With r2SCAN meta-GGA, we obtain for interstitial H in Sc2Pt (space group Pnma) a binding energy of one added H atom of 0.49 eV, a volume that one added H atom takes up of 1.0 Å³ and a change of the cell's net moment with one H atom added of 0.00 μB.
With r2SCAN meta-GGA, we obtain for hydrogen in an interstitial position (H_i) in Pd9B (space group No. 148) a binding energy of one added H atom of 0.30 eV, a volume that one added H atom takes up of 3.5 Å³ and a change of the cell's net moment with one H atom added of -0.94 μB.
Calculations on hydrogen in an interstitial position (H_i) in ErCo2B2 (space group No. 139) with r2SCAN meta-GGA (remark: 4f moments left out) yield a binding energy of one added H atom of -0.08 eV, a volume that one added H atom takes up of 2.1 Å³ and a change of the cell's net moment with one H atom added of 0.00 μB.
With r2SCAN meta-GGA, we obtain for hydrogen in an interstitial position (H_i) in Ru4AlSi3 (space group No. 139) a binding energy of one added H atom of -1.27 eV, a volume that one added H atom takes up of 4.3 Å³ and a change of the cell's net moment with one H atom added of 0.00 μB.
Calculations on hydrogen in an interstitial position (H_i) in VWSi4 (space group No. 181) with r2SCAN meta-GGA yield a binding energy of one added H atom of -1.25 eV, a volume that one added H atom takes up of 2.5 Å³ and a change of the cell's net moment with one H atom added of 0.00 μB.
With r2SCAN meta-GGA, we obtain for interstitial H in Rh17Ge22 (space group I-42d) a binding energy of one added H atom of -0.65 eV, a volume that one added H atom takes up of 2.2 Å³ and a change of the cell's net moment with one H atom added of 0.00 μB.
With r2SCAN meta-GGA, we obtain for hydrogen in an interstitial position (H_i) in Sr3MgAl8 (space group No. 123) a binding energy of one added H atom of 0.57 eV, a volume that one added H atom takes up of -6.0 Å³ and a change of the cell's net moment with one H atom added of 0.00 μB.